Simulation summary

formula & symmetry & theory & electron effective mass along c [m_0] & effective mass of electrons along the crystallographic a axis [m_0] & electron effective mass along b [m_0] \\
\hline
AmSb$_{3}$O$_{9}$ & Cmcm & r²SCAN & 2.2 & 7.2 & 7.5 \\